First-principles data

transition-state theory on optB88-vdW//r²SCAN+rVV10 predicts that HfCl4 adsorbed on a full inhibitor layer of (dimethylamino)dimethyl(octyl)silane (bound by SiMe2(nOct)(NMe2) + H* → SiC10H23* + C2H7N; 2.8 per nm²) on amorphous SiO2 with 4.1 OH per nm² (1.45 nm² cell) (remark: not checked against measurements; one patch of a glass that a learned potential made; the slab has a lower form; with estimated vibrations) has an Arrhenius activation energy for molecular desorption (250 °C) of 0.71 eV, a log10 of the rate constant for non-dissociative desorption in s⁻¹ at 150 °C of 8.0, a log10 of the rate constant for non-dissociative desorption in s⁻¹ at 250 °C of 9.7 and a log10 of the rate constant for non-dissociative desorption in s⁻¹ at 350 °C of 10.7.
transition-state theory on r²SCAN+rVV10 gives dicarbonyl(cyclopentadienyl)(ethyl)ruthenium adsorbed on a full inhibitor layer of aniline (bound by aniline → C6H6N* + ½ H2; 4.5 per nm²), less one molecule per cell, on bare TiN(100) (1.78 nm² cell) (remark: not checked against measurements; with estimated vibrations) an Arrhenius activation energy for molecular desorption (250 °C) of 0.91 eV, a log10 of the pre-exponential for desorption of the adsorbed molecule without reaction, in s⁻¹, at 250 °C of 19.0, a log10 of the rate constant for non-dissociative desorption in s⁻¹ at 150 °C of 8.1, a log10 of the rate constant for non-dissociative desorption in s⁻¹ at 250 °C of 10.2 and a log10 of the rate constant for non-dissociative desorption in s⁻¹ at 350 °C of 11.6.
transition-state theory on optB88-vdW//r²SCAN+rVV10 predicts that bis(acetylacetonato)dicarbonylruthenium adsorbed on a full inhibitor layer of bis(dimethylamino)dimethylsilane (bound by SiMe2(NMe2)2 → SiC6H17N2* + ½ H2; 1.9 per nm²), less one molecule per cell, on bare Ru(0001) (1.57 nm² cell) (remark: not checked against measurements; with estimated vibrations) has an Arrhenius activation energy for molecular desorption (250 °C) of 2.42 eV, a log10 of the rate constant for non-dissociative desorption in s⁻¹ at 150 °C of -8.4, a log10 of the rate constant for non-dissociative desorption in s⁻¹ at 250 °C of -2.9 and a log10 of the rate constant for non-dissociative desorption in s⁻¹ at 350 °C of 0.8.
transition-state theory on r²SCAN+rVV10 predicts that tetrakis(dimethylamido)hafnium adsorbed on a full inhibitor layer of 1-hexene (bound by BuCHCH2 → C6H11* + ½ H2; 3.4 per nm²) on bare tungsten(110) (1.48 nm² periodic slab model) (remark: not checked against measurements; with estimated vibrations) has an Arrhenius activation energy for molecular desorption (250 °C) of 0.77 eV, a log10 of the pre-exponential for desorption of the adsorbed molecule without reaction, in s⁻¹, at 250 °C of 19.1, a log10 of the rate constant for non-dissociative desorption in s⁻¹ at 150 °C of 9.9, a log10 of the rate constant for non-dissociative desorption in s⁻¹ at 250 °C of 11.7 and a log10 of the rate constant for non-dissociative desorption in s⁻¹ at 350 °C of 12.9.
transition-state theory on optB88-vdW//r²SCAN+rVV10 predicts that Mo(CO)6 adsorbed on a full inhibitor layer of acetic acid (bound by AcOH → C2H3O* + O* + ½ H2; 3.9 per nm²) on bare molybdenum(110) (1.54 nm² periodic slab model) (remark: not checked against measurements; with estimated vibrations) has an Arrhenius activation energy for molecular desorption (250 °C) of 0.58 eV, a log10 of the rate constant for non-dissociative desorption in s⁻¹ at 150 °C of 9.5, a log10 of the rate constant for non-dissociative desorption in s⁻¹ at 250 °C of 10.9 and a log10 of the rate constant for non-dissociative desorption in s⁻¹ at 350 °C of 11.7.
transition-state theory on ωB97M-V//r²SCAN+rVV10 predicts that (1-ethyl-1,4-cyclohexadiene)(ethylbenzene)ruthenium adsorbed on adsorbate-free amorphous HfO$_2$ (1.19 nm² periodic slab model) (remark: not checked against measurements; one patch of a glass that a learned potential made) has an Arrhenius activation energy for molecular desorption (250 °C) of 1.74 eV, a log10 of the rate constant for non-dissociative desorption in s⁻¹ at 150 °C of -2.2, a log10 of the rate constant for non-dissociative desorption in s⁻¹ at 250 °C of 1.8, a log10 of the rate constant for non-dissociative desorption in s⁻¹ at 350 °C of 4.5 and a log10 of the rate constant for non-dissociative desorption in s⁻¹ at 450 °C of 6.4.
transition-state theory on ωB97M-V//r²SCAN+rVV10 predicts that bis(cyclopentadienyl)ruthenium adsorbed on amorphous Al$_2$O$_3$ bearing 7.2 fluorine atoms per square nanometer (1.11 nm² periodic slab model) (remark: not checked against measurements; one patch of a glass that a learned potential made; the slab has a lower form) has an Arrhenius activation energy for molecular desorption (250 °C) of 0.94 eV, a log10 of the rate constant for non-dissociative desorption in s⁻¹ at 150 °C of 5.4, a log10 of the rate constant for non-dissociative desorption in s⁻¹ at 250 °C of 7.6, a log10 of the rate constant for non-dissociative desorption in s⁻¹ at 350 °C of 9.0 and a log10 of the rate constant for non-dissociative desorption in s⁻¹ at 450 °C of 10.0.
transition-state theory on r²SCAN+rVV10 predicts that H2O adsorbed on a full inhibitor layer of pyridine (bound by pyridine → C5H4N* + ½ H2; 4.2 per nm²) on bare Pt(111) (1.67 nm² cell) (remark: this method missed its lab check on layers' densities and losses) has an Arrhenius activation energy for molecular desorption (250 °C) of 0.21 eV, a log10 of the pre-exponential for desorption of the adsorbed molecule without reaction, in s⁻¹, at 250 °C of 14.5, a log10 of the rate constant for non-dissociative desorption in s⁻¹ at 150 °C of 12.0, a log10 of the rate constant for non-dissociative desorption in s⁻¹ at 250 °C of 12.5, a log10 of the rate constant for non-dissociative desorption in s⁻¹ at 350 °C of 12.8 and a log10 of the rate constant for non-dissociative desorption in s⁻¹ at 450 °C of 13.0.
transition-state theory on ωB97M-V//r²SCAN+rVV10 predicts that tris(methylcyclopentadienyl)yttrium adsorbed on amorphous Si3N4 with 4.3 NH2 and 4.3 NH per nm² (1.16 nm² cell) (remark: not checked against measurements; one patch of a glass that a learned potential made; the reference surface relaxed to a lower form; the slab has a lower form) has an Arrhenius activation energy for molecular desorption (250 °C) of 1.52 eV, a log10 of the rate constant for non-dissociative desorption in s⁻¹ at 150 °C of 1.3, a log10 of the rate constant for non-dissociative desorption in s⁻¹ at 250 °C of 4.8, a log10 of the rate constant for non-dissociative desorption in s⁻¹ at 350 °C of 7.1 and a log10 of the rate constant for non-dissociative desorption in s⁻¹ at 450 °C of 8.8.
transition-state theory on optB88-vdW//r²SCAN+rVV10 gives HfCl4 adsorbed on a full inhibitor layer of (dimethylamino)trimethylsilane (bound by SiMe3(NMe2) + H* → SiC3H9* + C2H7N; 2.3 per nm²), less one molecule per cell, on hydroxylated rutile SnO$_2$ (110) slab with 4.7 terminal OH/nm² and 4.7 bridging OH/nm² (1.29 nm² periodic slab model) (remark: not checked against measurements; sensitive to the slab's thickness; with estimated vibrations) an Arrhenius activation energy for molecular desorption (250 °C) of 1.72 eV, a log10 of the rate constant for non-dissociative desorption in s⁻¹ at 150 °C of -2.5, a log10 of the rate constant for non-dissociative desorption in s⁻¹ at 250 °C of 1.4 and a log10 of the rate constant for non-dissociative desorption in s⁻¹ at 350 °C of 4.1.
transition-state theory on r²SCAN+rVV10 gives tricarbonyl(trimethylenemethane)ruthenium adsorbed on a full inhibitor layer of butylphosphonic acid (bound by BuPO3H2 → PC4H10O3* + H*; 2.8 per nm²) on Co native oxide surface model: wurtzite CoO(0001), 5.7 OH/nm², all bridging (1.40 nm² periodic slab model) (remark: not checked against measurements; with estimated vibrations) an Arrhenius activation energy for molecular desorption (250 °C) of 0.51 eV, a log10 of the pre-exponential for desorption of the adsorbed molecule without reaction, in s⁻¹, at 250 °C of 17.6, a log10 of the rate constant for non-dissociative desorption in s⁻¹ at 150 °C of 11.5 and a log10 of the rate constant for non-dissociative desorption in s⁻¹ at 250 °C of 12.7.